| Formula | System | Method | Remark | Result |
|---|---|---|---|---|
| otherwise H-passivated Si(001)-(2×1) surface | band of the Ge-H stretch of GeH2 bonded to two Si (the lower in wavenumber of 2 such; one mode per cell) at the reacting site before the step Cl* + H* → HCl(g) (with one atom from each of two neighbouring top atoms that aren't dimerised (SiH-Cl and GeH-H); each site atom also has an outer H), 2.4 nm² cell | r2SCAN+rVV10 | - | average bond length for the stretching mode 1.539 Å; bond-parallel Cartesian force constant k∥ between the two bonded atoms 14.8 eV/Å² |
| amorphous SiO2 surface with 4.1 OH groups per nm² | band of the Hf-N stretch of N bonded to two C and Hf (mixed with the rock of CH3 bonded to C; skeletal bend at N bonded to two C and Hf; the higher in wavenumber of 2 such; one mode per cell) at the reacting site before the step O-H* + O-Hf(NEtMe)3* → (O)2Hf(NEtMe)2* + HNEtMe (earlier: Hf(NEtMe)4 binds at O-H and loses NEtMe as HNEtMe), 1.5 nm² cell | PBEsol | one small patch, and a learned potential made the glass | average bond length for the stretching mode 2.005 Å |